Calculated properties

r²SCAN run on LaScPd2 (P4/mmm) finished: formation energy = -0.81 eV/atom
r²SCAN run on Hf3O3N2 (Cmc21) finished: mean atomic volume = 14.0 Å^3/atom
r²SCAN run on Ta3Ru2Pt (Cmmm) finished: ε2^inter(0.5 eV) = 92, ε2^inter(0.75 eV) = 55, ε2^inter(1 eV) = 36, ε2^inter(1.25 eV) = 28, ε2^inter(1.5 eV) = 23, ε2^inter(2 eV) = 24
r²SCAN run on Y2AlSn (Amm2) finished: lightness (L*) = 72, color coordinate a* = -3, CIE 1976 b* coordinate = 6, chroma in the CIE L*a*b* colour space = 7